At the RPBE//rev-vdW-DF2 level, the reaction AlH(Me-amd)* → Al(Me-amd)* + H* on Ni(111) (Me-amd: N,N'-dimethylacetamidinate) (remark: no saddle, as the path falls straight to the products; the top lies below the separated reactants or products) shows an activation energy along the proposed path, from the adsorbed reactant of -0.10 eV.
At the LAK on r²SCAN geometries level, an In atom (neighbours O at 2.07, 2.22, 2.27, 2.27 and 2.37 Å; H at 1.73 Å; nearest metal Zn at 2.90 Å; 1.73 Å from the defect) at an O vacancy with one H 3.4 Å away (charge -1; as H on metal; the missing O was bonded to 3 In and 1 Zn; the metals nearest to the vacant site are In at 1.7 Å, Zn at 2.0 Å, Zn at 2.2 Å, Zn at 2.7 Å and Zn at 3.0 Å) in a-In-Zn-O (cation ratio In:Zn = 1:3) (remark: such values missed their lab check, which had only other elements; a learned potential made the glass; it may ionize in a larger cell; metals trap two of the electrons, and in HSE06 such forms are almost never as stable as charge +1) shows a QCC C_Q for In-115 of -421 MHz and a quadrupolar asymmetry parameter ηQ of 0.07.